Computed values

crystal & theory & remark & result \\
\hline
PdV on amorphous Al2O3 & r2SCAN meta-GGA & a learned potential made the glass & work function of the separated electrode 4.29 eV; unrelaxed W$_{ad}$ 1.40 J/m2 \\
Ti$_3$Mo on a-Al$_2$O$_3$ & r2SCAN meta-GGA & a learned potential made the glass & work function of the separated electrode 3.58 eV; unrelaxed W$_{ad}$ 3.70 J/m2 \\
Sn3Zn on amorphous Al2O3 & r2SCAN meta-GGA & a learned potential made the glass & work function of the separated electrode 4.19 eV; unrelaxed W$_{ad}$ 0.488 J/m2 \\
Os on a-HfO$_2$ & r2SCAN meta-GGA & a learned potential made the glass & work function of the separated electrode 4.88 eV; unrelaxed W$_{ad}$ 2.29 J/m2 \\
Co$_3$Ru on a-ZrO$_2$ & r2SCAN meta-GGA & a learned potential made the glass & work function of the separated electrode 4.40 eV; unrelaxed W$_{ad}$ 2.00 J/m2 \\
Ni$_3$Ti on a-ZrO$_2$ & r2SCAN meta-GGA & a learned potential made the glass & work function of the separated electrode 4.01 eV; unrelaxed W$_{ad}$ 2.94 J/m2 \\
W$_3$Mn on a-HfSiO$_4$ & r2SCAN meta-GGA & a learned potential made the glass & work function of the separated electrode 4.24 eV; unrelaxed W$_{ad}$ 1.78 J/m2 \\
Ba$_3$Pt on a-ZrO$_2$ & r2SCAN meta-GGA & a learned potential made the glass & work function of the separated electrode 2.34 eV \\